Computed values

CH3NC adsorbed on Mo(110) by rev-vdW-DF2 -> shortest bond from adsorbate C to surface Mo 2.02 Å, shortest bond from adsorbate N to surface Mo 2.21 Å, longest C-N bond length within the adsorbate 1.48 Å, C-H bond length within the adsorbate 1.10 Å
bare Cu(100) substrate, ordered monolayer of the thiol C11H24OS (R-SH → RS* + ½ H2, R = 11-hydroxyundecyl), 5.26 molecules per nm², 2 per cell by BEEF-vdW on rev-vdW-DF2 geometries (remark: not checked against measurements; without the metal adatoms that real thiolates bind) -> reaction energy per molecule (from the uncoated surface and the gas, negative if favourable) -1.71 eV
an adlayer of CHC on Pt(111), 1.29 nm² cell by rev-vdW-DF2 -> work function (0.8 per nm²) 5.60 eV, mean Bader charge per adsorbate (0.8 per nm²) -0.24 e
gas-phase reaction CuBr → Cu + Br by PBE0-D3(BJ) -> bond dissociation enthalpy at 298 K 313.6 kJ/mol, reaction entropy at 298 K and 1 bar 93 J/(mol K)
the reaction 1/2 [RhCl(PF3)2]2(g) + 1/6 B2H6(g) → Rh(s) + 1/3 BCl3(g) + 2 PF3(g) + 1/2 H2(g) by r2SCAN+rVV10//rev-vdW-DF2 (remark: this method missed its lab check, putting depositions too far uphill) -> electronic reaction energy 1.18 eV, reaction free energy with each gas at 1 bar (200 °C) -0.60 eV, reaction free energy with each gas at 1 bar (300 °C) -0.93 eV, reaction free energy with each gas at 1 bar (400 °C) -1.25 eV
process RhOI(g) + e⁻ → RhO(g) + I⁺(g) + 2e⁻ by B2GP-PLYP-D3(BJ)//ωB97X-D3(BJ) (remark: not checked against measurements; includes a large, rough spin-orbit shift) -> thermochemical threshold energy at 0 K 12.68 eV
dissociation of adsorbed MoBr into adsorbed Mo and Br on the Si-terminated (112) surface of tetragonal MoSi2 at an initial oxygen coverage of 12.1 atoms/nm², 1.24 nm² cell by harmonic transition-state theory on optB88-vdW//rev-vdW-DF2 (remark: the same calculation in rev-vdW-DF2 missed its lab check on clean surfaces' barriers; the surface itself rearranges; the layer rearranges into a higher form than its reference, and a lower one may exist; the layer has a lower arrangement that the search missed; may include a further rebuilding of the surface) -> log10 of the forward rate constant in s⁻¹ (200 °C) 10.2, log10 of the forward rate constant in s⁻¹ (300 °C) 10.6, log10 of the forward rate constant in s⁻¹ (400 °C) 10.8
single Cu adatom on W(110) with 0.25 ML Pt substituted into the top layer by transition-state theory on PBEsol with r2SCAN+rVV10's prefactor (remark: not checked against measurements; the added element's arrangement is assumed) -> rate per path of hopping in the easiest direction (25 °C) 120000 s⁻¹, rate per path of hopping in the easiest direction (100 °C) 3.3e+06 s⁻¹, rate per path of hopping in the easiest direction (250 °C) 1.4e+08 s⁻¹, rate per path of hopping in the easiest direction (400 °C) 1.2e+09 s⁻¹
near-interface Si dangling bond backed by three C, SiO2 on 4H-SiC(1-100), 0.2 Å into the 4H-SiC from interface 1, total charge 0, reaction: Si• + H2 → Si-H + H by r2SCAN meta-GGA (remark: one path at one site in one model; a doubtful saddle; no saddle lies above both ends; the same calculation in HSE06 missed its lab check) -> energy of the transition state relative to the neutral dangling bond alone and H2 in the gas 0.89 eV
amorphous HfO2 surface with an OH density of 6.7 nm⁻², reaction [CHO2]* + HfCp(NMe2)3 → NMe2* + [CHO2]Hf(C5H5)(NMe2)2* (HfCp(NMe2)3 = (cyclopentadienyl)tris(dimethylamido)hafnium) at a full inhibitor layer of HCOOH (bound by HCOOH + OH* → CHO2* + H2O; 6.7 per nm²), less one molecule per cell,, 1.19 nm² cell, gas at 10 Pa by transition-state theory on optB88-vdW//r2SCAN+rVV10 (remark: not checked against measurements; from a constrained structure, not a true saddle; one patch of a glass that a learned potential made; the top may be a constrained point on the way into the layer; with estimated vibrations) -> Arrhenius activation energy of the reaction from the adsorbed state (250 °C) 0.59 eV, log10 of the rate constant of the reaction from the adsorbed state in s⁻¹ (250 °C) 2.4, log10 of the reverse rate constant in s⁻¹ (250 °C) 4.8, log10 of the forward rate per site in s⁻¹, ignoring the reverse reaction (250 °C) -1.7
Si(110) with a single hydrogen atom chemisorbed on each first-layer silicon atom, etch step (*Si)(*SiH)2SiH + NH3(g) → (*SiH)2SiH(NH2) + *SiH (NH3 breaking the Si-Si back bond), 1.25 nm² cell by HSE06-D3(BJ)//r2SCAN+rVV10 with a CCSD(T) cluster correction (remark: not checked against measurements) -> adsorption energy before reaction (negative if bound) -0.13 eV, reaction energy (from the separated reactants to the product) 0.25 eV
c-indium(III) oxide, H interstitial paired with a Ga substitutional on In, charge +1, on the In site with 6 O at 2.13 to 2.23 Å, atom: Ga with 5 O at 1.89 to 2.09 Å, part of the defect by PBEsol ΔSCF on r2SCAN geometries (remark: such values missed their lab check, which had only other elements) -> core-level Ga 2p binding-energy shift (relative to Ga on In's site at charge 0) 0.54 eV
non-crystalline In-Zn oxide of metal composition In:Zn = 1:1, Zn atom (neighbours O at 1.94, 1.95, 1.97 and 2.03 Å; nearest metal Zn at 2.82 Å; 4.09 Å from the defect) at interstitial H (charge 0; as H on metal; nearest metals Zn at 1.7 Å, In at 2.1 Å, Zn at 2.4 Å, Zn at 2.9 Å and In at 3.0 Å) by HSE06 on r2SCAN geometries (remark: a learned potential made the glass; the structure isn't a minimum in HSE06; this form is never the stable one in HSE06) -> net s spin on the atom (in its PAW sphere) 0.001 electrons, net p spin on the atom (in its PAW sphere) 0.004 electrons, net d spin on the atom (in its PAW sphere) 0.005 electrons
COS on clean NiAl(110), coverage 1.08 per nm², reacted: split into CO (on Ni) and S (on Al and Ni), 1 S-C bond opened by rev-vdW-DF2 (remark: the same calculation in r2SCAN+rVV10 missed its lab check; other products may be lower) -> reactive adsorption energy from the gas (negative if exothermic) -2.43 eV
dried amorphous SiO2, with strained, exposed Si and 1.4 free OH per nm², C atom (bonded to 2 C and N) of intact adsorbed aniline, coverage 0.69 per nm² by HSE06 ΔSCF on r2SCAN+rVV10 geometries (remark: not checked against measurements; one small patch, and a learned potential made the glass; the surface is metastable, as it has a lower form) -> core-level C 1s binding-energy shift (relative to C bonded to N and 2 C in gaseous aniline) 0.78 eV
zinc-blende SiGe, Y substitutional on Si, an ordered alloy, net spin 1 μB at charge 0 and 0 μB at charge -1 by HSE06 hybrid DFT -> mass-weighted displacement ΔQ between the charge states (0/-1) 4.01 amu^½ Å, largest displacement of an atom between the charge states (0/-1) 0.33 Å
the gas-phase reaction C2H6 → 2 CH3 by ωB97M-V//PBE0-D3(BJ) -> reaction enthalpy at 298 K 379.8 kJ/mol
amorphous TiO2 surface with an OH density of 4.1 nm⁻², HfCl4 adsorbed on a full inhibitor layer of bis(dimethylamino)dimethylsilane (bound by SiMe2(NMe2)2 + H* → SiC4H12N* + C2H7N; 2.0 per nm²), less one molecule per cell,, 1.46 nm² cell by transition-state theory on r2SCAN+rVV10 (remark: not checked against measurements; one patch of a glass that a learned potential made; with estimated vibrations) -> Arrhenius activation energy of molecular desorption (250 °C) 1.70 eV, log10 of the prefactor of molecular desorption in s⁻¹ (250 °C) 17.8, log10 of the rate constant of molecular desorption in s⁻¹ (150 °C) -2.5, log10 of the rate constant of molecular desorption in s⁻¹ (250 °C) 1.4, log10 of the rate constant of molecular desorption in s⁻¹ (350 °C) 4.0
a Ge dangling bond (backed by three Ge) near the interface of GeO2 on Ge(001), 0.9 Å into the Ge from interface 1, total charge 0, reaction: Ge• + HF → Ge-F + H by r2SCAN meta-GGA (remark: one path at one site in one model; may include a change elsewhere in the stack; not checked against measurements) -> energy of the initial state relative to the neutral dangling bond alone and HF in the gas -0.32 eV, reaction energy from separated reactants to separated products 1.58 eV
aqueous conversion of [Ti(C6H6NO6)(OH)(H2O)] (distorted octahedral, singlet, ligand bound by 1 amine N and 3 carboxyl O) to [Ti(C6H7NO6)(OH)2] (octahedral, singlet, ligand bound by 1 amine N and 3 carboxyl O, protonated at carboxyl O), balanced by liquid water; ligand, in any protonation state: nitrilotriacetate by r2SCAN-D4/SMD//B3LYP-D4 with no outer waters (remark: not checked against measurements) -> standard Gibbs energy change at 25 °C 9.7 kJ/mol
antipolar orthorhombic (Pbca) HfO2 with Dy on 12.5% of the cation sites and compensating vacancies on 3.12% of the O sites, stress-free, one quasi-random Hf28Dy4O62 cell by r2SCAN+rVV10 (remark: not checked against measurements; 4f levels left out) -> theoretical band gap (counting any defect levels) 4.31 eV
clean ruthenium (0001) surface, reaction [C2H5O]* + Ru(dmbd)(CO)3 → [C2H5O]Ru(dmbd)(CO)2* + CO (Ru(dmbd)(CO)3 = tricarbonyl(2,3-dimethylbutadiene)ruthenium) at a full inhibitor layer of ethanol (bound by EtOH → C2H5O* + ½ H2; 5.7 per nm²), less one molecule per cell,, 1.57 nm² cell by r2SCAN+rVV10 (remark: not checked against measurements) -> reaction energy (from the separated reactants to the adsorbed products) -1.66 eV, reaction energy (from the separated reactants to the separated products) -0.36 eV
wurtzite Zn0.67Mg0.33O with La on 8.33% of the cation sites and compensating vacancies on 4.17% of the cation sites, stress-free, one quasi-random Zn26Mg16La4O48 cell by r2SCAN meta-GGA (remark: not checked against measurements) -> longitudinal sound speed along c at open circuit 6.05 km/s
low-density a-InGaZnO4 (ρ = 4.75 g/cm³), Ga atom (bonded to 4 O; 3.26 Å from the defect) at an O vacancy holding one H (charge -1; as H on metal; the missing O was bonded to 2 In and 1 Ga; nearest metals Ga at 1.6 Å, In at 2.3 Å, Ga at 3.3 Å, In at 3.6 Å and In at 3.7 Å) by r2SCAN meta-GGA (remark: such values missed their lab check; a learned potential made the glass; metals trap two of the electrons, and in HSE06 such forms are almost never as stable as charge +1) -> quadrupole coupling C_Q of ⁷¹Ga 13.9 MHz, field-gradient asymmetry η 0.43
hexagonal NbRh3 in P6_3/mmc, hexagonal, (0001) top surface, current in that plane and perpendicular to [11-20], single crystal with fully diffuse surfaces by r2SCAN + a Boltzmann size-effect model (remark: not checked against measurements; its bulk resistivity comes from a calculation that missed its lab check) -> thin-film resistivity at 295 K (5 nm thick) 18.6 μΩ cm, thin-film resistivity at 295 K (10 nm thick) 15.2 μΩ cm, thin-film resistivity at 295 K (20 nm thick) 13.3 μΩ cm
substitutional Si on Al sites at the Σ5 (210)[001] STGB in L1₂ Al3Sc, 0.89 solute atoms per nm² by r2SCAN meta-GGA (remark: not checked against measurements) -> segregation energy from the same sort of site in bulk Al3Sc (negative if bound) (most stable site) -0.52 eV
Si–O bond cleavage in Si(OSiH3)(OH)2-OSiH3 (a cluster model of SiO2) by F⁻ in aqueous solution, 3 further explicit waters, etchant at 1 mol/L, associative path by B3LYP-D4/C-PCM (remark: this method missed its lab check) -> Gibbs energy rise at 25 °C (between the two points that set ωB97M-V's barrier) 75.7 kJ/mol
gas-phase reaction Bi(OtBu)3 → Bi(OH)(OtBu)2 + Me2C=CH2 by ωB97M(2)//PBE0-D3(BJ) (remark: not checked against measurements) -> reaction enthalpy at 298 K 64.3 kJ/mol
(111) SrTiO3/SrHfO3 perovskite SL, 1 and 1 cation planes in turn, stress-free, space group P21/c, pseudocubic axes a ≤ b ≤ c, single domain at 0 K and fixed strain by DFT-LDA (remark: the same calculation in r2SCAN+rVV10 missed its lab check; omits the quantum motion that keeps real SrTiO3 non-polar) -> mean static permittivity 52.2, static permittivity normal to the layers 47.8, static permittivity along a 51.9, static permittivity along b 52.3, static permittivity along c 52.3
orthorhombic titanium disilicide (TiSi2) in Cmcm, orthorhombic, bound F–vacancy pair, with the vacancy on the Si site,, the lowest of the inequivalent Si sites, F next to 3 Ti and 3 Si by RPBE on rescaled r2SCAN geometries (remark: not checked against measurements) -> binding energy of interstitial F to the vacancy (positive if they attract, without zero-point energy) 2.27 eV, binding energy of interstitial F to the vacancy (positive if they attract, with zero-point energy from r2SCAN) 2.29 eV
gaseous Mg(EtCp)2⁺, doublet, cation of: bis(ethylcyclopentadienyl)magnesium by ωB97X-D3(BJ) -> shortest Mg-C distance (center to ligand) 2.250 Å, longest Mg-C distance (center to ligand) 2.458 Å, EtCp-Mg-EtCp angle 177 degrees
H3PO4-assisted hydrolysis of the Si–N bond of Si(OH)2-NH in the Si(OH)2NH(SiH2NH)2 ring (a silicon nitride cluster model) in aqueous solution, 3 further explicit waters, etchant at 1 mol/L, associative path by r2SCAN-D4/SMD//B3LYP-D4 (remark: this method missed its lab check) -> Gibbs energy of the reactant complex relative to the separated reactants (25 °C) 4.2 kJ/mol, Gibbs energy of the first transition state relative to the separated reactants (Si-O forms, 25 °C) 37.9 kJ/mol, Gibbs energy of the first intermediate relative to the separated reactants (adduct, 25 °C) 15.3 kJ/mol, Gibbs energy of the second intermediate relative to the separated reactants (adduct, 25 °C) 13.0 kJ/mol, Gibbs energy of the third transition state relative to the separated reactants (H transfer, 25 °C) 20.1 kJ/mol, Gibbs energy of the third intermediate relative to the separated reactants (adduct, 25 °C) 18.9 kJ/mol